DFT results

Compound  Space group  Theory  Result
Sr-Ag-In compound Sr2Ag5In4  Fmmm  r2SCAN meta-GGA  number of electrons in occupied 4d states per Ag atom 9.8; barycentre of the filled part of the Ag 4d band referenced to the Fermi energy -5.13 eV; number of electrons in occupied 5s states per In atom 1.4; barycentre of the filled part of the In 5s band referenced to the Fermi energy -5.77 eV; number of electrons in occupied 5p states per In atom 2.7; barycentre of the filled part of the In 5p band referenced to the Fermi energy -2.56 eV
La6Sb3P2Se  C2/m  r2SCAN+rVV10  number of electrons in occupied 5d states per La atom 2.0; number of electrons in occupied 4f states per La atom 0.2; barycentre of the filled part of the La 4f band referenced to the Fermi energy -1.84 eV; number of electrons in occupied 5s states per Sb atom 1.5; barycentre of the filled part of the Sb 5s band referenced to the Fermi energy -8.82 eV; number of electrons in occupied 5p states per Sb atom 3.7
ZnB9N  R-3m  r2SCAN meta-GGA  number of electrons in occupied 3d states per Zn atom 10; VBM-referenced center of mass of the occupied Zn 3d partial DOS -7.45 eV; number of electrons in occupied 2p states per B atom 2.2; VBM-referenced center of mass of the occupied B 2p partial DOS -4.71 eV; number of electrons in occupied 2p states per N atom 4.2; VBM-referenced center of mass of the occupied N 2p partial DOS -5.57 eV
Ni-Mn-Ga compound Ni2MnGa  C2/m  r2SCAN meta-GGA  number of electrons in occupied 3d states per Ni atom 8.9; barycentre of the filled part of the Ni 3d band referenced to the Fermi energy -2.33 eV; number of electrons in occupied 3d states per Mn atom 5.6; barycentre of the filled part of the Mn 3d band referenced to the Fermi energy -2.91 eV; number of electrons in occupied 4s states per Ga atom 1.3; barycentre of the filled part of the Ga 4s band referenced to the Fermi energy -7.76 eV
InSbS  Cm  r2SCAN+rVV10  number of electrons in occupied 5s states per In atom 1.1; VBM-referenced center of mass of the occupied In 5s partial DOS -5.79 eV; number of electrons in occupied 5p states per In atom 1.6; number of electrons in occupied 5s states per Sb atom 1.7; VBM-referenced center of mass of the occupied Sb 5s partial DOS -8.84 eV; number of electrons in occupied 5p states per Sb atom 3.2
MnPa2MoO8 (manganese protactinium molybdenum oxide)  I-4m2  r2SCAN+U  number of electrons in occupied 3d states per Mn atom 5.2; VBM-referenced center of mass of the occupied Mn 3d partial DOS -2.24 eV; number of electrons in occupied 6d states per Pa atom 1.5; VBM-referenced center of mass of the occupied Pa 6d partial DOS -4.74 eV; number of electrons in occupied 5f states per Pa atom 1.5; VBM-referenced center of mass of the occupied Pa 5f partial DOS -2.96 eV
Ti2Pt9Sn  P4/mmm  r2SCAN meta-GGA  number of electrons in occupied 3d states per Ti atom 2.7; barycentre of the filled part of the Ti 3d band referenced to the Fermi energy -3.45 eV; number of electrons in occupied 5d states per Pt atom 9.0; barycentre of the filled part of the Pt 5d band referenced to the Fermi energy -3.93 eV; number of electrons in occupied 5s states per Sn atom 1.4; barycentre of the filled part of the Sn 5s band referenced to the Fermi energy -8.55 eV
NiSnO3 (nickel tin oxide)  R3c  r2SCAN+U  number of electrons in occupied 3d states per Ni atom 8.2; VBM-referenced center of mass of the occupied Ni 3d partial DOS -2.38 eV; number of electrons in occupied 5s states per Sn atom 0.6; VBM-referenced center of mass of the occupied Sn 5s partial DOS -6.75 eV; number of electrons in occupied 5p states per Sn atom 0.9; VBM-referenced center of mass of the occupied Sn 5p partial DOS -4.44 eV
Nb-W-Cr compound NbW4Cr  P4/mmm  r2SCAN meta-GGA  number of electrons in occupied 4d states per Nb atom 4.3; barycentre of the filled part of the Nb 4d band referenced to the Fermi energy -2.54 eV; number of electrons in occupied 5d states per W atom 4.9; barycentre of the filled part of the W 5d band referenced to the Fermi energy -2.83 eV; number of electrons in occupied 3d states per Cr atom 5.2; barycentre of the filled part of the Cr 3d band referenced to the Fermi energy -2.19 eV
MgNiRuGe (magnesium nickel ruthenium germanide)  F-43m  r2SCAN meta-GGA  number of electrons in occupied 4p states per Ge atom 3.2; barycentre of the filled part of the Ge 4p band referenced to the Fermi energy -4.79 eV
KCm2NbO6  C2/m  r2SCAN meta-GGA  number of electrons in occupied 4d states per Nb atom 2.6; VBM-referenced center of mass of the occupied Nb 4d partial DOS -4.69 eV; number of electrons in occupied 2p states per O atom 4.9; VBM-referenced center of mass of the occupied O 2p partial DOS -3.28 eV
Y4BBr6  C2/c  r2SCAN+rVV10  number of electrons in occupied 4d states per Y atom 1.8; barycentre of the filled part of the Y 4d band referenced to the Fermi energy -3.33 eV; number of electrons in occupied 2p states per B atom 2.7; barycentre of the filled part of the B 2p band referenced to the Fermi energy -1.45 eV; number of electrons in occupied 4p states per Br atom 5.3; barycentre of the filled part of the Br 4p band referenced to the Fermi energy -5.02 eV